First-principles data

With Boltzmann equation in PET-MAD, on a structure that the potential relaxed and DFT didn't, we obtain for hexagonal BeKAs (P-6m2) (temperature: 300, grain: 50) a mean lattice thermal conductivity at 300 K by the Boltzmann equation in a learned potential of 15.43 W/(m K), a lattice thermal conductivity in its best direction at 300 K by the Boltzmann equation in a learned potential of 20.97 W/(m K), a lattice thermal conductivity in its worst direction at 300 K by the Boltzmann equation in a learned potential of 4.36 W/(m K), a ratio of the best direction's lattice thermal conductivity to the worst's at 300 K by the Boltzmann equation in a learned potential of 4.81, a mean lattice thermal conductivity with one isotope of each element at 300 K by the Boltzmann equation in a learned potential of 15.72 W/(m K) and a mean width of the phonons, as a share of their frequency, at 300 K by the Boltzmann equation in a learned potential of 0.6 %. Calculations on TlMoO3 (Pm-3m) with r2SCAN yield a magnetic moment of 0.03 μB per atom.